Computed values

At the r²SCAN level, the neutral point defect H_i in tetragonal Sc4AgZn5 (space group No. 123) (cell size N_atoms = 40) shows a maximum host-atom displacement Δr_max of 0.224 angstrom.

According to r²SCAN, the neutral point defect Cu_i in rhombohedral TiGaF6 (space group No. 148) (cell size N_atoms = 32) has a maximum host-atom displacement Δr_max of 1.044 angstrom.

At the r²SCAN level, a neutral S interstitial in Cd2ZnS3 (space group Pmn21) (24-atom cell) shows a maximum host-atom displacement Δr_max of 0.916 angstrom.

According to GGA-PBEsol, a neutral H interstitial in ScHfPt6 (space group P4/mmm) (32-atom cell) has a maximum host-atom displacement Δr_max of 0.055 angstrom.